(1 1 0)-oriented double perovskite strontium copper tellurate surface, against: InP by band alignment (HSE06, as a correction to r2SCAN+rVV10) (remark: about 1.0 eV more on a face of like energy) → HSE06 hole injection barrier from InP -0.37 eV, minimum band offset relative to InP (HSE06) -0.37 eV